Simulation summary

Q: What does DFT (r2SCAN) give for substitutional Al on the Hf site complexed with substitutional Sr on the Hf site in HfO2 in Pca21 (remark: the host may rearrange around Al_Hf–Sr_Hf(+3); the host may rearrange around Al_Hf(+1); the host may rearrange around Sr_Hf(+2))?
A: The pair binding energy ((Al_Hf-Sr_Hf) (q = +3) formed from Al_Hf (q = +1) + Sr_Hf (q = +2), positive = bound) is 0.64 eV.